## AsInSe in Pnma, electron transport
HSE06 + SOC results
absolute Seebeck coefficient S(T = 900 K) at doping level N = 1e+18 cm⁻³: -517 μV/K
absolute Seebeck coefficient S(T = 900 K) at doping level N = 1e+19 cm⁻³: -322 μV/K
absolute Seebeck coefficient S(T = 900 K) at doping level N = 1e+20 cm⁻³: -148 μV/K

## IrNbO6Sr2 in C2/m, electron transport
HSE06 + SOC results
absolute Seebeck coefficient S(T = 900 K) at doping level N = 1e+18 cm⁻³: -723 μV/K
absolute Seebeck coefficient S(T = 900 K) at doping level N = 1e+19 cm⁻³: -525 μV/K
absolute Seebeck coefficient S(T = 900 K) at doping level N = 1e+20 cm⁻³: -327 μV/K
absolute Seebeck coefficient S(T = 900 K) at doping level N = 1e+21 cm⁻³: -139 μV/K